{"compound": "Si(110):H (1 H on each outermost Si)", "system": "recoil ejection of SiH from the surface, kick along the outward normal to the group SiH as a whole, which has 3 Si-Si bonds to the surface and whose Si lies 1.22 Å below the highest atom, 1.25 nm² cell at 0 K, one trajectory after a recoil of 10.53 eV", "method": "r2SCAN molecular dynamics", "SiH center-of-mass kinetic energy along the surface normal at 76.14 fs [eV]": 0.83, "SiH center-of-mass kinetic energy along the surface normal at 98.74 fs [eV]": 0.54}